{"compound": "bct In(110) on top of monoclinic CoGe(110)", "method": "r2SCAN+rVV10", "separation work [J m-2]": 2.53, "d_min (film–substrate) [Å]": 2.61, "ΔΦ (In relative to CoGe) [eV]": -0.699}